{"formula": "SnCaBa₂Se₄", "sg": "No. 10", "xc": "PBEsol", "relative permittivity ε_r (electronic contribution, averaged over directions)": 7.551, "long-wavelength index of refraction (isotropic average)": 2.748}
{"formula": "CdNaKTe₂", "sg": "No. 119", "xc": "PBEsol", "remark": "doubtful", "relative permittivity ε_r (electronic contribution, averaged over directions)": 6.714, "long-wavelength index of refraction (isotropic average)": 2.591}
{"formula": "SrBa₂SiO₅", "sg": "No. 140", "xc": "r2SCAN", "relative permittivity ε_r (electronic contribution, averaged over directions)": 3.465, "long-wavelength index of refraction (isotropic average)": 1.861, "optical birefringence (extraordinary minus ordinary)": -0.029}
{"formula": "Sr₄SbBiO", "sg": "No. 107", "xc": "AM05", "remark": "doubtful", "relative permittivity ε_r (electronic contribution, averaged over directions)": 10.13, "long-wavelength index of refraction (isotropic average)": 3.182}
{"formula": "AgCs₂As", "sg": "No. 63", "xc": "HLE16", "relative permittivity ε_r (electronic contribution, averaged over directions)": 5.187, "long-wavelength index of refraction (isotropic average)": 2.277}
{"formula": "GaInSe₃", "sg": "No. 9", "xc": "PBEsol", "remark": "doubtful", "relative permittivity ε_r (electronic contribution, averaged over directions)": 8.678, "long-wavelength index of refraction (isotropic average)": 2.946}
{"formula": "PtSnO₄", "sg": "No. 109", "xc": "PBEsol", "remark": "doubtful", "relative permittivity ε_r (electronic contribution, averaged over directions)": 7.588, "long-wavelength index of refraction (isotropic average)": 2.755}
{"formula": "cubic double perovskite TaScBa₂O₆", "xc": "AM05", "relative permittivity ε_r (electronic contribution, averaged over directions)": 4.999, "long-wavelength index of refraction (isotropic average)": 2.236, "optical birefringence (extraordinary minus ordinary)": 0.000}
{"formula": "InAl4As4Sb", "sg": "Imm2", "xc": "PBEsol", "remark": "doubtful", "relative permittivity ε_r (electronic contribution, averaged over directions)": 11.00, "orientation-averaged phonon thermal conductivity at 300 K [W m-1 K-1]": 18.64, "average lattice thermal conductivity of the isotopically pure crystal at 300 K [W m-1 K-1]": 18.72, "long-wavelength index of refraction (isotropic average)": 3.316}
{"formula": "rhombohedral potassium niobate", "sg": "No. 160", "xc": "r2SCAN+D3(BJ)-ATM", "relative permittivity ε_r (electronic contribution, averaged over directions)": 4.938, "long-wavelength index of refraction (isotropic average)": 2.222, "optical birefringence (extraordinary minus ordinary)": -0.091, "lab value": "KNbO3 (Amm2): electronic permittivity 4.69, refractive index 2.33 (at 633 nm); KNbO3 (orthorhombic, Amm2): size of the birefringence 0.1323 (single crystal, at 1064 nm)"}
{"formula": "Zn₆S₅Te", "sg": "No. 8", "xc": "PBEsol", "remark": "doubtful", "relative permittivity ε_r (electronic contribution, averaged over directions)": 6.681, "long-wavelength index of refraction (isotropic average)": 2.585}
{"formula": "GaInSSe₂", "sg": "No. 9", "xc": "PBEsol", "relative permittivity ε_r (electronic contribution, averaged over directions)": 5.687, "long-wavelength index of refraction (isotropic average)": 2.385}
{"formula": "CaBaS₂", "sg": "No. 166", "xc": "PBEsol", "relative permittivity ε_r (electronic contribution, averaged over directions)": 5.220, "long-wavelength index of refraction (isotropic average)": 2.285, "optical birefringence (extraordinary minus ordinary)": 0.021}
{"formula": "BeCd2SeTe2", "sg": "Imm2", "xc": "r2SCAN", "relative permittivity ε_r (electronic contribution, averaged over directions)": 7.100, "long-wavelength index of refraction (isotropic average)": 2.664}
{"formula": "AcInSe2", "sg": "R-3m", "xc": "PBEsol", "remark": "doubtful", "relative permittivity ε_r (electronic contribution, averaged over directions)": 8.551, "long-wavelength index of refraction (isotropic average)": 2.924}
{"formula": "KCuTe", "sg": "Cmcm", "xc": "N12", "relative permittivity ε_r (electronic contribution, averaged over directions)": 3.797, "long-wavelength index of refraction (isotropic average)": 1.949}
{"formula": "Bi₃InTl₃Ba₄As", "sg": "No. 8", "xc": "PBEsol", "remark": "doubtful", "relative permittivity ε_r (electronic contribution, averaged over directions)": 16.39, "long-wavelength index of refraction (isotropic average)": 4.048}
{"formula": "Ca₂Ge₂TeSe₃", "sg": "No. 6", "xc": "r2SCAN", "relative permittivity ε_r (electronic contribution, averaged over directions)": 9.646, "long-wavelength index of refraction (isotropic average)": 3.106}
{"formula": "TlRb₂CsCl₄", "sg": "No. 139", "xc": "r2SCAN+D3(BJ)-ATM", "relative permittivity ε_r (electronic contribution, averaged over directions)": 2.681, "long-wavelength index of refraction (isotropic average)": 1.637, "optical birefringence (extraordinary minus ordinary)": -0.009}
{"formula": "In₃ScSe₆", "sg": "No. 146", "xc": "PBEsol", "remark": "doubtful", "relative permittivity ε_r (electronic contribution, averaged over directions)": 12.68, "long-wavelength index of refraction (isotropic average)": 3.561}
{"formula": "ThHfF₈", "sg": "No. 119", "xc": "EV93", "relative permittivity ε_r (electronic contribution, averaged over directions)": 2.480, "long-wavelength index of refraction (isotropic average)": 1.575, "optical birefringence (extraordinary minus ordinary)": -0.099}
{"formula": "Li₂RbCsI₄", "sg": "No. 44", "case": "+2% biaxial strain parallel to (100), zero out-of-plane strain", "xc": "r2SCAN", "relative permittivity ε_r (electronic contribution, averaged over directions)": 2.849, "long-wavelength index of refraction (isotropic average)": 1.688}
{"formula": "AlTlCaS₄", "sg": "No. 63", "xc": "PBEsol", "remark": "doubtful", "relative permittivity ε_r (electronic contribution, averaged over directions)": 6.171, "long-wavelength index of refraction (isotropic average)": 2.484}
{"formula": "Cs₂Sb₂STe₃", "sg": "No. 1", "xc": "PBEsol", "relative permittivity ε_r (electronic contribution, averaged over directions)": 7.794, "long-wavelength index of refraction (isotropic average)": 2.792}
{"formula": "Zn4SSe2Te", "sg": "Pmm2", "xc": "PBEsol", "remark": "doubtful", "relative permittivity ε_r (electronic contribution, averaged over directions)": 7.630, "long-wavelength index of refraction (isotropic average)": 2.762}
{"formula": "pyrochlore Lu2Hf2O7", "sg": "Fd-3m", "xc": "PBEsol", "relative permittivity ε_r (electronic contribution, averaged over directions)": 4.708, "long-wavelength index of refraction (isotropic average)": 2.170, "optical birefringence (extraordinary minus ordinary)": 0.000}
{"formula": "GaAlK₂S₄", "sg": "No. 5", "xc": "PBEsol", "relative permittivity ε_r (electronic contribution, averaged over directions)": 3.785, "long-wavelength index of refraction (isotropic average)": 1.946}
{"formula": "AgZn2AlTe4", "sg": "I-42m", "xc": "PBEsol", "remark": "doubtful", "relative permittivity ε_r (electronic contribution, averaged over directions)": 9.222, "long-wavelength index of refraction (isotropic average)": 3.037}
{"formula": "PbSnK₂F₆", "sg": "No. 6", "xc": "EV93", "relative permittivity ε_r (electronic contribution, averaged over directions)": 2.508, "long-wavelength index of refraction (isotropic average)": 1.584}
{"formula": "CsLiTeBr5Cl", "sg": "P1", "xc": "r2SCAN", "relative permittivity ε_r (electronic contribution, averaged over directions)": 3.257, "long-wavelength index of refraction (isotropic average)": 1.805}
{"formula": "Zn4Se3Te", "sg": "I-42m", "xc": "r2SCAN+D4", "relative permittivity ε_r (electronic contribution, averaged over directions)": 6.805, "long-wavelength index of refraction (isotropic average)": 2.609}
{"formula": "cadmium metastannate (CdSnO₃)", "sg": "No. 11", "case": "-2.25% axial strain along [010] at fixed cross-section", "xc": "PBEsol", "remark": "doubtful", "relative permittivity ε_r (electronic contribution, averaged over directions)": 4.547, "long-wavelength index of refraction (isotropic average)": 2.132}